Computed values

Formula  System  Functional  Remark  0 K thermochemical limit for the reaction [eV]
gas-phase dissociative electron attachment e⁻ + GaMe2(SiCl3) → GaMe2⁻ + SiCl3  -  ωB97M-V//ωB97X-D3(BJ)  not checked against measurements  2.16
dissociative attachment process e + WOCl₂ → Cl + WOCl⁻ in the gas phase  -  B2GP-PLYP-D3(BJ)//ωB97X-D3(BJ)  not checked against measurements; a ground state's spin is unsure  2.85
gas-phase ion-pair formation e⁻ + HfCpF → HfF⁺ + Cp⁻ + e⁻  -  CCSD(T)//ωB97X-D3(BJ)  not checked against measurements  9.63
dissociative attachment process e + MoO₂Cl(NH₂) → Cl + MoO₂(NH₂)⁻ in the gas phase  -  r2SCAN-D4//ωB97X-D3(BJ)  not checked against measurements  3.04
reaction CFBrI₂(g) + e⁻ → CFI₂⁺(g) + Br⁻(g) + e⁻  -  PBE0-D3(BJ)//ωB97X-D3(BJ)  not checked against measurements  6.82
reaction RuHCl₃(g) + e⁻ → RuCl₃⁺(g) + H⁻(g) + e⁻  -  r2SCAN-D4//ωB97X-D3(BJ)  not checked against measurements; a ground state's spin is unsure  10.88
gas-phase electron–TiClBr collision process yielding the TiBr⁺ fragment ion, a neutral Cl atom and 2 free electrons  -  PBE0-D3(BJ)//ωB97X-D3(BJ)  not checked against measurements  11.96
dissociative attachment process e + RuHCl₂ → H + RuCl₂⁻ in the gas phase  -  ωB97M-V//ωB97X-D3(BJ)  not checked against measurements  -0.49
SO₂F⁻ + OH channel of dissociative attachment to FSO₃H in the gas phase  parent molecule: fluorosulfonic acid  r2SCAN-D4//ωB97X-D3(BJ)  not checked against measurements  0.08
gas-phase dissociative ionization e⁻ + SrCp → Sr⁺ + Cp + 2 e⁻  -  CCSD(T)//ωB97X-D3(BJ)  not checked against measurements  8.66
gas-phase dissociative electron attachment e⁻ + GeMe(NMe2) → Ge(NMe2)⁻ + CH3  -  B2GP-PLYP-D3(BJ)//ωB97X-D3(BJ)  not checked against measurements; a ground state's spin is unsure  2.40
gas-phase dissociative electron attachment e⁻ + ZnMe(nBu) → Zn(nBu) + CH3⁻  -  CCSD(T)//ωB97X-D3(BJ)  not checked against measurements  3.12
gas-phase dissociative ionization e⁻ + tBuF → CH3CF(CH2)CH3⁺ (rearranged) + H + 2 e⁻  parent molecule: tert-butyl fluoride  CCSD(T)//ωB97X-D3(BJ)  -  11.41
the gas-phase dissociative ionization e⁻ + ZrHF → ZrF⁺ + H + 2 e⁻  -  B2GP-PLYP-D3(BJ)//ωB97X-D3(BJ)  not checked against measurements  9.60
dissociative attachment process e + CH₂SH → H + H₂CS⁻ in the gas phase  parent molecule: sulfanylmethyl radical  r2SCAN-D4//ωB97X-D3(BJ)  not checked against measurements  1.37
gas-phase dissociative electron attachment e⁻ + SnMe2I → SnMe2 + I⁻  -  PBE0-D3(BJ)//ωB97X-D3(BJ)  not checked against measurements  -1.00
the gas-phase dissociative ionization e⁻ + SnMe2(OH) → SnMe(OH)⁺ + CH3 + 2 e⁻  -  B2GP-PLYP-D3(BJ)//ωB97X-D3(BJ)  not checked against measurements  9.37
gas-phase dissociative electron attachment e⁻ + ZnCl(NEt2) → ZnCl⁻ + NEt2  -  r2SCAN-D4//ωB97X-D3(BJ)  not checked against measurements  0.74
gas-phase dissociative electron attachment e⁻ + TiPhCl3 → TiPhCl2⁻ + Cl  -  B2GP-PLYP-D3(BJ)//ωB97X-D3(BJ)  not checked against measurements  2.65
gas-phase electron–SiHClBr₂ collision process yielding the SiHBr₂⁺ fragment ion, a neutral Cl atom and 2 free electrons  -  r2SCAN-D4//ωB97X-D3(BJ)  not checked against measurements  12.24
gas-phase dissociative ionization e⁻ + ZnH(NEt2) → Zn(NEt2)⁺ + H + 2 e⁻  -  r2SCAN-D4//ωB97X-D3(BJ)  not checked against measurements  10.42
appearance of F⁺ from gaseous SiF₄ under electron impact (co-products: SiF₃ + 2 e⁻)  -  r2SCAN-D4//ωB97X-D3(BJ)  not checked against measurements  24.37
gas-phase dissociative electron attachment e⁻ + LiCp → Li⁻ + Cp  -  ωB97M-V//ωB97X-D3(BJ)  not checked against measurements  3.23
gas-phase electron–GeCl₃I collision process yielding the GeCl₂I⁺ fragment ion, a neutral Cl atom and 2 free electrons  -  ωB97M-V//ωB97X-D3(BJ)  not checked against measurements  11.82
the gas-phase dissociative ionization e⁻ + BMe2(NEt2) → BMe(NEt2) + CH3⁺ + 2 e⁻  -  PBE0-D3(BJ)//ωB97X-D3(BJ)  not checked against measurements  14.21
gas-phase ion-pair formation e⁻ + Si(GeH3)(OMe)3 → Si(OMe)3⁺ + GeH3⁻ + e⁻  -  r2SCAN-D4//ωB97X-D3(BJ)  not checked against measurements  7.72
gas-phase dissociative electron attachment e⁻ + AlCl2(OiPr) → AlCl(OiPr) + Cl⁻  -  CCSD(T)//ωB97X-D3(BJ)  not checked against measurements  1.52
the gas-phase dissociative electron attachment e⁻ + BOF → BO⁻ + F  -  PBE0-D3(BJ)//ωB97X-D3(BJ)  not checked against measurements  4.39
the gas-phase dissociative electron attachment e⁻ + HOCH2CH2OH → CH2CH2OH + OH⁻  parent molecule: ethylene glycol  CCSD(T)//ωB97X-D3(BJ)  not checked against measurements  2.26
gas-phase ion-pair formation e⁻ + AlMe2Cl → AlMe2⁺ + Cl⁻ + e⁻  -  B2GP-PLYP-D3(BJ)//ωB97X-D3(BJ)  not checked against measurements  7.82
reaction MoSCl₃(g) + e⁻ → MoCl₃⁺(g) + S⁻(g) + e⁻  -  PBE0-D3(BJ)//ωB97X-D3(BJ)  not checked against measurements  10.86
gas-phase electron-impact dissociative ionization Fe(CO)₃(N₂) + e⁻ → N₂⁺ + Fe(CO)₃ + 2e⁻  -  ωB97M-V//ωB97X-D3(BJ)  not checked against measurements  16.54